Task: estimate the PBEsol on r2SCAN+rVV10 geometries result for a superlattice of alternating (110) layers of perovskite SrTiO3 and LaAlO3 (3 and 1 cation planes in turn, stress-free, space group Pmma, pseudocubic axes a ≤ b) (remark: not checked against measurements).
Answer: mean Born effective charge of Ti along a 6.57 e, mean Born effective charge of Ti along b 6.57 e, mean Born effective charge of Ti along c 7.07 e, mean Born effective charge of Al along a 3.96 e, mean Born effective charge of Al along b 3.96 e and mean Born effective charge of Al along c 2.99 e

Q: What does PBEsol on r2SCAN+rVV10 geometries give for rutile TiO2 ((110) film strained 25% of the way to the lattice of SnO2, space group Imma, the ideal rutile cell's axes a ≤ b) (remark: not checked against measurements; its symmetry isn't settled)?
A: The mean Born effective charge of Ti along a is 6.13 e, the mean Born effective charge of Ti along b is 6.13 e, the mean Born effective charge of Ti along c is 7.49 e, the mean Born effective charge of O along a is -3.07 e, the mean Born effective charge of O along b is -3.07 e and the mean Born effective charge of O along c is -3.74 e.

Q: What does PBEsol on r2SCAN+rVV10 geometries give for a perovskite cell of 4 SrTiO3 units with 1 of its strontium atoms replaced by barium ((111) film at +2% biaxial strain, space group Pm, pseudocubic axes a ≤ b ≤ c) (remark: not checked against measurements; for one orientation of the dopants)?
A: The mean Born effective charge of Ti along a is 6.37 e, the mean Born effective charge of Ti along b is 6.40 e, the mean Born effective charge of Ti along c is 6.40 e, the mean Born effective charge of O along a is -3.00 e, the mean Born effective charge of O along b is -3.01 e and the mean Born effective charge of O along c is -3.01 e.

Q: What does PBEsol on r2SCAN+rVV10 geometries give for rutile TiO2 with 1 Al for Ti and 1 Ta for Ti in 8 formula units (lowest arrangement found, (110) film clamped to the lattice of IrO2, space group Cm, the ideal rutile cell's axes a ≤ b) (remark: not checked against measurements; for one orientation of the dopants)?
A: The mean Born effective charge of Ti along a is 6.00 e, the mean Born effective charge of Ti along b is 6.00 e, the mean Born effective charge of Ti along c is 6.44 e, the mean Born effective charge of Al along a is 3.71 e, the mean Born effective charge of Al along b is 3.71 e and the mean Born effective charge of Al along c is 4.14 e.

Q: What does PBEsol on r2SCAN+rVV10 geometries give for rutile TiO2 with 1 Al for Ti and 1 Cl for O in 16 formula units (lowest arrangement found, stress-free, space group Cm, the ideal rutile cell's axes a ≤ b) (remark: not checked against measurements; the rutile cell can't hold a distortion that may lower it)?
A: The mean Born effective charge of Ti along a is 5.72 e, the mean Born effective charge of Ti along b is 5.72 e, the mean Born effective charge of Ti along c is 7.25 e, the mean Born effective charge of Al along a is 3.78 e, the mean Born effective charge of Al along b is 3.78 e and the mean Born effective charge of Al along c is 3.90 e.

Task: estimate the PBEsol on r2SCAN+rVV10 geometries result for rutile-phase TiO2 with 1 substitutional Ge on the Ti sublattice per 8-formula-unit supercell ((001) thin film, +2% in-plane biaxial strain, P-1 structure, parent rutile axes a ≤ b) (remark: not checked against measurements).
Answer: mean Born effective charge of Ti along a 5.69 e, mean Born effective charge of Ti along b 5.71 e, mean Born effective charge of Ti along c 7.36 e, mean Born effective charge of Ge along a 4.84 e, mean Born effective charge of Ge along b 4.75 e and mean Born effective charge of Ge along c 5.43 e

Task: estimate the PBEsol on r2SCAN+rVV10 geometries result for (Ga, Li) co-doped rutile TiO2 (1 Ti-site Ga and 1 interstitial Li in 8 f.u.) (lowest-energy configuration found, zero stress, space group P-1, axes of the ideal rutile cell with a ≤ b) (remark: not checked against measurements).
Answer: mean Born effective charge of Ti along a 5.50 e, mean Born effective charge of Ti along b 5.97 e, mean Born effective charge of Ti along c 7.06 e, mean Born effective charge of Ga along a 3.85 e, mean Born effective charge of Ga along b 3.78 e and mean Born effective charge of Ga along c 4.30 e

Q: What does PBEsol on r2SCAN+rVV10 geometries give for rutile TiO2 with 4 interstitial H and 1 Ti vacancy in 8 formula units (lowest arrangement found, stress-free, space group P1, the ideal rutile cell's axes a ≤ b) (remark: not checked against measurements)?
A: The mean Born effective charge of Ti along a is 5.63 e, the mean Born effective charge of Ti along b is 5.63 e, the mean Born effective charge of Ti along c is 6.69 e, the mean Born effective charge of O along a is -2.65 e, the mean Born effective charge of O along b is -2.66 e and the mean Born effective charge of O along c is -3.09 e.

Task: estimate the PBEsol on r2SCAN+rVV10 geometries result for anatase TiO2:Al (2 Al replacing Ti, 1 O vacancy, 8-formula-unit cell) (single stress-free SQS cell, P-1, axes as in undistorted anatase, a ≤ b) (remark: not checked against measurements; the anatase cell is partly reconstructed).
Answer: mean Born effective charge of Ti along a 5.11 e, mean Born effective charge of Ti along b 5.15 e, mean Born effective charge of Ti along c 4.96 e, mean Born effective charge of Al along a 3.39 e, mean Born effective charge of Al along b 2.79 e and mean Born effective charge of Al along c 3.63 e

Task: estimate the PBEsol on r2SCAN+rVV10 geometries result for anatase TiO2 co-doped with 1 Gd on Ti and 1 F on O sites per 8 formula units (lowest-energy arrangement identified, unstressed, Cm, a ≤ b in the ideal anatase setting) (remark: not checked against measurements).
Answer: mean Born effective charge of Ti along a 6.02 e, mean Born effective charge of Ti along b 6.44 e, mean Born effective charge of Ti along c 5.53 e, mean Born effective charge of Gd along a 3.54 e, mean Born effective charge of Gd along b 4.28 e and mean Born effective charge of Gd along c 4.37 e

Task: estimate the PBEsol on r2SCAN+rVV10 geometries result for anatase TiO2:Dy (2 Dy replacing Ti, 1 O vacancy, 8-formula-unit cell) (stress-free P1 structure, lowest-energy arrangement identified, parent anatase axes, a ≤ b) (remark: not checked against measurements; the anatase cell is probably only metastable; the anatase cell is partly reconstructed).
Answer: mean Born effective charge of Ti along a 5.10 e, mean Born effective charge of Ti along b 4.90 e, mean Born effective charge of Ti along c 5.10 e, mean Born effective charge of Dy along a 4.29 e, mean Born effective charge of Dy along b 3.86 e and mean Born effective charge of Dy along c 4.38 e

Q: What does PBEsol on r2SCAN+rVV10 geometries give for rutile-phase TiO2 with 1 substitutional Hf on the Ti sublattice per 8-formula-unit supercell ((110) thin film, +2% in-plane biaxial strain, C2/m structure, parent rutile axes a ≤ b) (remark: not checked against measurements; for one orientation of the dopants; its symmetry isn't settled)?
A: The mean Born effective charge of Ti along a is 5.70 e, the mean Born effective charge of Ti along b is 5.70 e, the mean Born effective charge of Ti along c is 7.12 e, the mean Born effective charge of Hf along a is 5.84 e, the mean Born effective charge of Hf along b is 5.84 e and the mean Born effective charge of Hf along c is 7.04 e.